First-principles data

r²SCAN gives the fcc-Rh(111)/melt-quenched-TaN/fcc-Rh(111) stack with a barrier of about 15 Å (lowest-energy sample out of 3 small ones, listed bottom-up, close-packed directions aligned, the two leads aligned) (remark: a learned potential made the glass) a Q_Bader/A of the lower Rh of -5.9 e/nm², a TaN net Bader charge per unit interface area of 12.0 e/nm² and an electrons lost per unit area by the upper Rh (Bader analysis, negative if gained) of -6.1 e/nm².

r²SCAN predicts that the fcc Rh(111) / 4 atomic planes of rock-salt ZrN(001) / fcc Rh(111) junction (listed from the bottom up, matched at 5:3:5 surface cells, strained by up to 1.6%, each crystal's close-packed rows turned from the last one's by 14° then 14°, the two leads aligned) (remark: an idealized interface) has a Q_Bader/A of the lower Rh of -5.3 e/nm², a ZrN net Bader charge per unit interface area of 10.6 e/nm² and an electrons lost per unit area by the upper Rh (Bader analysis, negative if gained) of -5.3 e/nm².

r²SCAN predicts that the fcc Rh(111) / Al-terminated θ-CuAl2(110) junction (bottom layer first, 3 lower to 1 upper surface cells, strain at most 2.6%, close-packed rows parallel) (remark: an idealized interface) has a Q_Bader/A of the lower Rh of -8.5 e/nm² and a Q_Bader/A of the upper CuAl2 of 8.5 e/nm².

r²SCAN gives the fcc Rh(111) / 7 atomic planes of Ta-terminated rock-salt TaN(111) / fcc Cu(111) junction (stacking sequence from the bottom, 12:9:13 surface-cell match, coherency strain at most 1.2%, relative azimuthal rotation of close-packed rows between neighbours 30° then 14°) (remark: an idealized interface; a layer is distorted or partly rebuilt; a lower structure may exist) a Q_Bader/A of the lower Rh of -7.9 e/nm², a TaN net Bader charge per unit interface area of 12.5 e/nm² and an electrons lost per unit area by the upper Cu (Bader analysis, negative if gained) of -4.5 e/nm².

r²SCAN predicts that an N-terminated rock-salt TiN(111) barrier layer of 7 atomic planes between fcc Rh(111) leads (layers named in order from the bottom, domain matching 9:7:9 in surface cells, strain within 1.2%, close-packed rows offset in azimuth by 19° then 19° relative to the preceding layer, one lead twinned relative to the other) (remark: an idealized interface) has a Q_Bader/A of the lower Rh of 3.1 e/nm², a TiN net Bader charge per unit interface area of -6.1 e/nm² and an electrons lost per unit area by the upper Rh (Bader analysis, negative if gained) of 3.1 e/nm².

r²SCAN predicts that the (111) interface with fcc Rh below and fcc Ir above (the lowest in energy of 3 small samples, listed from the bottom up, strained by up to 0.6%, close-packed rows parallel, with about 50% of the atoms exchanged at random between the two interfacial planes) (remark: the mixing is imposed, and needn't be stable) has a Q_Bader/A of the lower Rh of 1.4 e/nm² and an electrons lost per unit area by the upper Ir (Bader analysis, negative if gained) of -1.4 e/nm².

r²SCAN predicts that the fcc Rh(111) / L10 TiAl(101) junction (listed from the bottom up, matched at 13:6 surface cells, strained by up to 1%, each crystal's close-packed rows turned from the last one's by 16°) (remark: an idealized interface) has a Q_Bader/A of the lower Rh of -9.9 e/nm² and a Q_Bader/A of the upper TiAl of 9.9 e/nm².

r²SCAN predicts that the fcc Rh(111) / Rh2Si-terminated MnP-type RhSi(101) junction (bottom layer first, 12 lower to 3 upper surface cells, strain at most 2.4%, close-packed rows parallel) (remark: an idealized interface) has a Q_Bader/A of the lower Rh of -4.1 e/nm² and a Q_Bader/A of the upper RhSi of 4.1 e/nm².